* PbTi(BO3)2 (R-3): r²SCAN magnetic moment 0.00 μ_B/atom
* Mg2P2Se6 (R-3): r²SCAN+rVV10 with independent particles and r²SCAN+rVV10's gap, where absorption reaches 1 per μm absorption onset (α = 1 μm⁻¹) 2.90 eV